Within DFT (r2SCAN), Al-substituted cubic ZnS (F-43m) ([Al] = 1.6×10²¹ cm⁻³, 6.25% of Zn sites) (periodic array of neutral dopants, at the undoped r2SCAN lattice) (remark: the same calculation in HSE06 missed its lab check) is found to have a relative change in optical effective mass due to spin-orbit coupling for the undoped host with rigid bands at the same electron density of 0.0 %.

F-43m GaP containing 3.9×10²⁰ cm⁻³ of Ge_P defects (1.56% of P sites) (periodic array of neutral dopants, at the undoped r2SCAN lattice) was studied in DFT (r2SCAN) (remark: the same calculation in HSE06 missed its lab check), where its relative SOC shift of the hole optical mass in the pristine crystal under equivalent rigid-band hole doping equals 7 %.

Within r²SCAN on r²SCAN+rVV10 geometries, antimony-doped 2H-WSe₂ (P63/mmc) at a doping level of 3.2×10²⁰ atoms/cm³ (1% Se-site substitution) (bulk layered crystal, periodic array of neutral dopants, at the undoped r2SCAN+rVV10 lattice) (remark: the same calculation in HSE06 missed its lab check) is found to have a relative SOC shift of the hole optical mass in the pristine crystal under equivalent rigid-band hole doping of -13 %.

antimony-doped 2H-MoS₂ (P63/mmc) at a doping level of 7.7×10²⁰ atoms/cm³ (2.08% S-site substitution) (bulk layered crystal, periodic array of neutral dopants, at the undoped r2SCAN+rVV10 lattice) was studied in r²SCAN on r²SCAN+rVV10 geometries (remark: the same calculation in HSE06 missed its lab check), where its relative SOC shift of the hole optical mass in the pristine crystal under equivalent rigid-band hole doping equals 0.0 %.

BP (F-43m) with Be on 1.56% of the B sites (6.7×10²⁰ cm⁻³) (periodic array of neutral dopants, at the undoped r2SCAN lattice) was studied in DFT (r2SCAN) (remark: the same calculation in HSE06 missed its lab check), where its relative SOC shift of the hole optical mass in the pristine crystal under equivalent rigid-band hole doping equals 2 %.

cubic BN (F-43m) with O on 3.12% of the N sites (2.7×10²¹ cm⁻³) (periodic array of neutral dopants, at the undoped r2SCAN lattice) was studied in DFT (r2SCAN) (remark: the same calculation in HSE06 missed its lab check), where its relative change in optical effective mass due to spin-orbit coupling for the undoped host with rigid bands at the same electron density equals 0.0 %.

Zn-site-doped ZnO (P63mc, [Mo]/([Mo]+[Zn]) = 6.25%, N_Mo = 2.6×10²¹ cm⁻³) (periodic array of neutral dopants, at the undoped r2SCAN lattice, site symmetry m) was studied in DFT (r2SCAN) (remark: the same calculation in HSE06 missed its lab check; another form is close in energy, and other methods may prefer it), where its relative change in optical effective mass due to spin-orbit coupling for the undoped host with rigid bands at the same electron density equals 0.0 %.

0.781 at.% Mg-substituted Ge (Fd-3m, impurity density 3.4×10²⁰ cm⁻³) (periodic array of neutral dopants, at the undoped r2SCAN lattice, conduction band edge taken at L) was studied in DFT (r2SCAN) (remark: the same calculation in HSE06 missed its lab check), where its relative SOC shift of the hole optical mass in the pristine crystal under equivalent rigid-band hole doping equals 14 %.